When hafnium in place of silicon close to where SiO$_2$ meets the polar surfaces of the 4H polytype of SiC (2.5 Å into the amorphous SiO2 from interface 2, the C face, (000-1), of 4H-SiC against SiO2, at a site bonded to 1 C + 3 O) is calculated with HSE (remark: one site in one model; its rebonding leaves an atom further out short of a bond), the total spin magnetization in charge state -1 is 1 μ_B, the nearest-neighbor distance of the Hf atom, to O, charge state -1 is 1.893 Å, the IAO charge of the Hf atom, charge state -1 is 1.63 e and the peak single-atom spin from Hirshfeld population analysis, on C, in the -1 charge state is 0.58 μ_B.